Computed values

When hcp ruthenium metal (P6_3/mmc) ((0001)-plane biaxial strain: +2%, cell clamped out of plane) is calculated with GFN1-xTB (tight binding), the lowest zone-center optical phonon frequency (negative if imaginary) is 148.2 cm^-1.
We ran PBE+D3(BJ) on 2H-lead diiodide ((0001) in-plane biaxial strain of -3.6%) and found that its lowest zone-center optical phonon frequency (negative if imaginary) is 65.97 cm^-1, its orientationally averaged electronic relative permittivity ε_r,∞ is 6.435 and its directionally averaged long-wavelength refractive index is 2.537. In experiments on unstrained PbI2 (P-3m1), the electronic permittivity is 5.9 (along c, infrared reflectivity) and the refractive index is 2.7.
We ran Stillinger-Weber (force field) on a sheet of MoSeTe (+0.5% biaxial strain in its plane) and found that its lowest zone-center optical phonon frequency (negative if imaginary) is 136.4 cm^-1.
When ordered Sc0.4In0.4Ga0.2N (R3m) is calculated with DFT-PBEsol, the lowest zone-center optical phonon frequency (negative if imaginary) is 85.80 cm^-1.
We ran rev-vdW-DF2 on boron thiophosphate (I222) ((001) in-plane biaxial strain of +3.6%) and found that its lowest zone-center optical phonon frequency (negative if imaginary) is 82.92 cm^-1.
When Cu3Fe (Fm-3m) is calculated with MACE-MPA-0 (machine-learned potential), the lowest zone-center optical phonon frequency (negative if imaginary) is 155.4 cm^-1.
We ran MACE-MPA-0 (machine-learned potential) on MgHgSe2 (R3m) and found that its lowest zone-center optical phonon frequency (negative if imaginary) is 36.79 cm^-1.
When CdHgS2 (P4/mmm) (on the lattice of MgHgS2) is calculated with PET-MAD-S 1.6 (machine-learned potential), the lowest zone-center optical phonon frequency (negative if imaginary) is 55.12 cm^-1.
When Pb2CGe (Cm) is calculated with SevenNet-l3i5 (machine-learned potential), the lowest zone-center optical phonon frequency (negative if imaginary) is 33.06 cm^-1.
When PtCoGeSi (Pmc21) is calculated with MACE-MPA-0 (machine-learned potential), the lowest zone-center optical phonon frequency (negative if imaginary) is 82.62 cm^-1.
We ran PBE+D3 on ordered Hg0.5Cd0.5Se0.5Te0.5 (Pmm2) and found that its lowest zone-center optical phonon frequency (negative if imaginary) is 15.86 cm^-1.
When hcp elemental iron (P6_3/mmc) is calculated with PET-OMAD-S (machine-learned potential), the lowest zone-center optical phonon frequency (negative if imaginary) is 246.9 cm^-1.